the Al–InAs (001) interface was studied in r2SCAN with HSE06 band edges (remark: this method failed a lab check: a barrier's change between two contacts on one III–V crystal; this method failed a lab check: a barrier's change between two nitrides or other such compounds on Si or Ge), where its electron barrier equals -0.474 eV and its hole barrier equals 0.723 eV. In the lab, Al on InAs shows a Schottky barrier for holes of 0.38 eV ((110) face, 80 K, p-type, atomically clean or etched surface).

Sc2Cu2Sr3O5S2 (I4/mmm) was studied in DFT-HSE06, where its calculated least direct gap equals 3.11 eV and its calculated band gap with spin-orbit coupling equals 3.10 eV. Experiment gives it a band gap of 3.14 eV (undoped) and an optical gap of 3.1 eV (polycrystal, direct, bulk sample).

Within r2SCAN+rVV10 with HSE06 band edges, MoSeS on WTe2 (remark: this method failed a lab check: barrier for holes) is found to have a hole barrier from the lower sheet into the upper of 1.50 eV.

Within r2SCAN+rVV10, the MgB2 (10-11) [P6/mmm]/MgO (100) [Fm-3m] interface is found to have a shortest distance across of 1.70 Å and an interface dipole of 1.91 eV.

InSb0.125As0.875/AlSb, coherently strained to (001)-oriented GaSb was studied in HSE06 with spin–orbit coupling, where its electron barrier from the first layer into the second equals 1.38 eV, its hole barrier from the first layer into the second equals -0.0561 eV, its calculated first layer's gap equals 0.135 eV and its calculated second layer's gap equals 1.46 eV.

the LiCl (100) [Fm-3m]/K2PtCl6 (111) [Fm-3m] heterojunction was studied in r2SCAN+rVV10 with HSE06 band edges, where its valence offset (film less substrate) equals 0.0190 eV and its conduction offset (film less substrate) equals 4.99 eV.

Within r2SCAN+rVV10, the Ta3Al2C (100) [P4132]/CdS (11-20) [P63mc] interface is found to have a shortest distance across of 2.39 Å and an interface dipole of -0.563 eV.

Within r2SCAN+rVV10, P63/mmc Pt2B(0001) on F-43m ZnS(110) is found to have a shortest distance across of 2.38 Å and an interface dipole of 0.439 eV.

Within r2SCAN+rVV10, the LaTaO4 (100) [P21/c]/SrTiO3 (110) [Pm-3m] interface is found to have a work of separation of 1.25 J/m², a shortest distance across of 2.38 Å and an interface dipole of -0.308 eV.

In0.1875Ga0.8125P/Si0.09375Ge0.90625 on In0.125Ga0.875P(110) was studied in HSE06 with spin–orbit coupling, where its hole barrier from the first layer into the second equals -1.13 eV, its calculated first layer's gap equals 2.13 eV and its calculated second layer's gap equals 0.536 eV.

Pd5B2 (201) [C2/c] on B (10-11) [R-3m] was studied in r2SCAN+rVV10 with HSE06 band edges (remark: this method failed a lab check: a barrier's change between two metals on one substrate), where its electron barrier equals 1.71 eV and its hole barrier equals 0.347 eV.

the PbSe (100) [Fm-3m]/MgTe (10-10) [P63mc] heterojunction, coincidence cell 2 was studied in r2SCAN+rVV10 with HSE06 band edges, where its valence offset (film less substrate) equals 0.578 eV and its conduction offset (film less substrate) equals -2.22 eV.

In2Mg3BiPbTlO12 (R3) was studied in DFT-r2SCAN, where its shear modulus equals 67 GPa and its Young's modulus equals 174 GPa.

Within r2SCAN+rVV10 with HSE06 band edges, Fm-3m CaO(100) on P21/c HfO2(10-1), fit 2 is found to have a valence offset (film less substrate) of 0.311 eV and a conduction offset (film less substrate) of -0.0417 eV.

Within r2SCAN+rVV10, monolayer SnSe on Ta2Se is found to have a unrelaxed work of separation of 0.369 J/m², a spacing of 3.24 Å, a work function of the contact of 3.77 eV and a change of vacuum level on adding the sheet of 0.121 eV.

Within r2SCAN+rVV10, monteponite (cadmium oxide) is found to have a formation energy of -1.31 eV/atom. In experiments on CdO (Fm-3m), the formation enthalpy is -258 kJ/mol (298 K).

Fm-3m Rh(100) on F-43m InP(100) was studied in r2SCAN+rVV10, where its shortest distance across equals 2.27 Å and its interface dipole equals 1.10 eV.

Within r2SCAN+rVV10 with HSE06 band edges, the WO3 (001) [P4/nmm]/SeO2 (100) [P42/mbc] heterojunction is found to have a valence offset (film less substrate) of 0.330 eV and a conduction offset (film less substrate) of -3.02 eV.

Within r2SCAN+rVV10 with HSE06 band edges, the MgBr2 (0001) [P-3m1]/Bi2GeTe4 (0001) [R-3m] heterojunction is found to have a valence offset (film less substrate) of -2.74 eV and a conduction offset (film less substrate) of 2.38 eV.

the Pt (100) [Fm-3m]/InN (10-10) [P63mc] interface, coincidence cell 3 was studied in r2SCAN+rVV10, where its shortest distance across equals 2.06 Å and its interface dipole equals 1.08 eV.

Pt (100) [Fm-3m] on TaON (111) [P21/c] was studied in r2SCAN+rVV10 with HSE06 band edges (remark: this method failed a lab check: a barrier's change between two metals on one substrate), where its electron barrier equals 0.901 eV and its hole barrier equals 2.18 eV.

the Ir (110) [Fm-3m]/Rh (110) [Fm-3m] interface, coincidence cell 2 was studied in r2SCAN+rVV10, where its work of separation equals 6.77 J/m², its shortest distance across equals 2.69 Å and its contact potential equals 0.564 eV.

the NiO (100) [Fm-3m]/BaSnO3 (100) [Pm-3m] interface was studied in r2SCAN+rVV10, where its work of separation equals 2.53 J/m², its shortest distance across equals 2.11 Å and its interface dipole equals 0.469 eV.

Within r2SCAN with HSE06 band edges, the Tb–BP (110) interface (remark: this method failed a lab check: a barrier's change between two contacts on one III–V crystal; this method failed a lab check: a barrier's change between two nitrides or other such compounds on Si or Ge; 4f levels left out) is found to have an electron barrier of 1.45 eV and a hole barrier of 0.495 eV.

Within r2SCAN with HSE06 band edges, WC on InGaP2(110) (remark: this method failed a lab check: a barrier's change between two contacts on one III–V crystal; this method failed a lab check: a barrier's change between two nitrides or other such compounds on Si or Ge) is found to have an electron barrier of 0.730 eV and a hole barrier of 1.00 eV.

Fm-3m KCl(100) on F-43m AlSb(100) was studied in r2SCAN+rVV10, where its work of separation equals 0.356 J/m², its shortest distance across equals 2.44 Å and its interface dipole equals -2.12 eV.

Within r2SCAN+rVV10, the WC (10-10) [P-6m2]/LaPd3 (100) [Pm-3m] interface, coincidence cell 3 is found to have a work of separation of 4.01 J/m², a shortest distance across of 2.25 Å and a contact potential of 0.473 eV.

Within r2SCAN+rVV10, Fm-3m LaH2(111) on Fm-3m LiF(100) (remark: this method failed a lab check: work of separation) is found to have a work of separation of 0.333 J/m².

the Bi2MoO6 (100) [Pca21]/BaTiO3 (110) [P4mm] heterojunction was studied in r2SCAN+rVV10 with HSE06 band edges, where its valence offset (film less substrate) equals -0.184 eV and its conduction offset (film less substrate) equals -0.423 eV.

the Co2MnSn (100) [Fm-3m]/ZrCl2 (0001) [R3m] interface was studied in r2SCAN+rVV10 (remark: this method failed a lab check: work of separation), where its work of separation equals 0.591 J/m².

Within r2SCAN+rVV10, the MgO (100) [Fm-3m]/BaS (100) [Fm-3m] interface is found to have a work of separation of 0.467 J/m², a shortest distance across of 2.81 Å and an interface dipole of 0.192 eV.

Within r2SCAN+rVV10, Pm-3m FeCo(110) on Pm-3m SrTiO3(100), fit 2 (remark: this method failed a lab check: work of separation) is found to have a work of separation of 1.69 J/m².